Calculated properties

## rhombohedral Cd6ZnSe7 (R3m)
PBEsol results
hole mass (harmonic mean over directions): 0.152 m_e
shear modulus (Hill average): 16.38 GPa
Young's modulus (Hill average): 44.56 GPa
elastic constant C11: 78.43 GPa
elastic constant C12: 41.08 GPa

## orthorhombic Sc3InYN5 (Imm2)
PBEsol results
hole mass (harmonic mean over directions): 0.455 m_e
shear modulus (Hill average): 129.9 GPa
Young's modulus (Hill average): 318.5 GPa
Poisson's ratio (Hill average): 0.226
longitudinal speed of sound in a polycrystal: 8.081 km/s